First-principles data

| crystal | theory | result |
|---|---|---|
| CH3CH(CH3)N on the θ-CuAl2(101) surface terminated by Al and Cu | rev-vdW-DF2 | shortest N–Al bond length between adsorbate and surface 1.88 angstrom; shortest N–Cu bond length between adsorbate and surface 2.07 angstrom; C–C bond length in the adsorbate 1.53 angstrom; C–N bond distance in the adsorbate 1.48 angstrom |
| CH3CH(CH3)N on Al-terminated Ni2Al3(10-11) | rev-vdW-DF2 | shortest N–Al bond length between adsorbate and surface 1.96 angstrom; C–C bond length in the adsorbate 1.53 angstrom; C–N bond distance in the adsorbate 1.49 angstrom |